First-principles data

rVV10 run on Bi2Te3-type indium sesquitelluride (space group R3̄m, no. 166) finished: lattice parameter a = 4.387 Å, c lattice constant = 28.97 Å [lab value: a = 4.27, c = 29.65 Å (tetradymite type, high-pressure phase)]
DFT (PBEsol) run on CoPd (space group P3m1, no. 156), lithium atom occupying a palladium lattice site (site 3 of 6), 16.7% Li-doped finished: lattice parameter a = 2.628 Å, c lattice constant = 25.05 Å, avg. dopant–NN distance (12 neighbors) = 2.631 Å, volumetric strain based on volume per atom = -1.829 %
r2SCAN meta-GGA run on La5Ag4Al (space group P4/mmm), Si substituting for Al, 1 in 4 finished: lattice parameter a = 3.788 Å, c lattice constant = 19.22 Å, avg. dopant–NN distance (8 neighbors) = 3.194 Å, volumetric strain based on volume per atom = -0.584 %
DFT (PBEsol) run on Y₂Zn₂Al, (100) film, approximately 10 Å thick, indexed in the unit cell of the ordered structure finished: lattice parameter a = 4.370 Å, unit-cell edge length b = 6.920 Å, average nearest-neighbor distance = 2.718 Å, out-of-plane distance between the outermost atoms = 8.932 Å
rev-vdW-DF2 run on ZrSn2Se6 (space group P-31c) finished: lattice parameter a = 6.691 Å, c lattice constant = 12.20 Å, density = 5.636 g/cm^3, average nearest-neighbor distance = 2.732 Å, average nearest-neighbor distance around Sn (CN = 6) = 2.748 Å
r2SCAN meta-GGA run on half-Heusler TiPtGe (space group F-43m), Mo substituting for Ge, 1 in 8 finished: lattice parameter a = 5.979 Å, avg. dopant–NN distance (4 neighbors) = 2.572 Å, volumetric strain based on volume per atom = 1.617 %
r2SCAN meta-GGA run on K₂ZnGe₂O₆ (space group C222₁, no. 20), indium atom occupying a zinc lattice site, 1 in every 4 substituted finished: lattice parameter a = 6.447 Å, unit-cell edge length b = 9.893 Å, c lattice constant = 10.91 Å, avg. dopant–NN distance (4 neighbors) = 2.117 Å, volumetric strain based on volume per atom = 2.788 %
r2SCAN meta-GGA run on Ta₁₂Cr (space group R3̄m, no. 166) finished: lattice parameter a = 5.421 Å, c lattice constant = 27.70 Å, density = 15.71 g/cm^3, average nearest-neighbor distance = 2.673 Å, shortest interatomic distance = 2.538 Å
DFT (PBEsol) run on W₂Mo₇Pt₃ (space group Pm, no. 6), hafnium atom occupying a molybdenum lattice site (site 3 of 4), 1 in every 14 substituted finished: lattice parameter a = 5.607 Å, unit-cell edge length b = 3.910 Å, c lattice constant = 8.912 Å, avg. dopant–NN distance (12 neighbors) = 2.856 Å, volumetric strain based on volume per atom = 1.463 %
DFT (PBEsol) run on BaMgAu₂, (11-20) film, approximately 14 Å thick, indexed in the unit cell of the ordered structure finished: lattice parameter a = 6.099 Å, unit-cell edge length b = 8.122 Å, average nearest-neighbor distance = 2.885 Å, out-of-plane distance between the outermost atoms = 11.72 Å
HSE06 hybrid DFT run on Ge2N2O (space group Cmc21), Re substituting for Ge, 12.5% Re finished: lattice parameter a = 9.552 Å, unit-cell edge length b = 5.827 Å, c lattice constant = 5.141 Å, avg. dopant–NN distance (4 neighbors) = 1.917 Å, volumetric strain based on volume per atom = 2.941 %
r2SCAN meta-GGA run on ZnMoN₂ (space group P6₃mc, no. 186) finished: lattice parameter a = 2.915 Å, c lattice constant = 11.41 Å, density = 7.489 g/cm^3, average nearest-neighbor distance = 1.986 Å, shortest interatomic distance = 1.877 Å
HSE06 hybrid DFT run on MgGeP2 (space group I-42d), Bi substituting for P, 12.5% Bi finished: lattice parameter a = 5.864 Å, c lattice constant = 10.80 Å, avg. dopant–NN distance (4 neighbors) = 2.725 Å, volumetric strain based on volume per atom = 5.307 %
r²SCAN+D3(BJ) run on WSnS₂Te₂ (space group P1, no. 1), selenium atom occupying a sulfur lattice site (site 1 of 4), 1 in every 8 substituted finished: lattice parameter a = 3.603 Å, unit-cell edge length b = 6.368 Å, c lattice constant = 13.48 Å, avg. dopant–NN distance (3 neighbors) = 2.662 Å, volumetric strain based on volume per atom = 0.886 %
r²SCAN+D3(BJ) run on Hf₂ZrS₄Se₂ (space group P3m1, no. 156), bromine atom occupying a selenium lattice site (next to 3 Hf), 1 in every 8 substituted finished: lattice parameter a = 3.672 Å, c lattice constant = 18.00 Å, avg. dopant–NN distance (3 neighbors) = 2.777 Å, volumetric strain based on volume per atom = -0.244 %
r2SCAN meta-GGA run on SrAgBi (space group P4/nmm, no. 129) finished: lattice parameter a = 4.863 Å, c lattice constant = 7.594 Å, density = 7.479 g/cm^3, average nearest-neighbor distance = 3.137 Å, shortest interatomic distance = 3.031 Å